When complex of one Si atom on an W site and one W vacancy in tungsten disilicide (#139) is calculated with PBEsol + transition-state theory with r²SCAN vibrations (remark: the same calculation in r2SCAN missed its lab check on diffusion in compounds; a lower path may exist), the log10 of the defect's own diffusion coefficient in cm²/s at 300 °C (in the basal plane) is -42.0. We ran r²SCAN + transition-state theory with r²SCAN vibrations on the Ti vacancy on Si/Ti-terminated C54 TiSi2(100) (ideally cut surface, a the shortest and c the longest lattice parameter) (remark: this method missed its lab check on pure metals' adatoms; a lower path may exist; may depend on the cell's size; may not be converged with the cell's size; this ideal face wouldn't be stable in equilibrium) and found that its log10 of the defect's own diffusion coefficient in cm²/s at 300 °C (along [0-11]) is -9.2.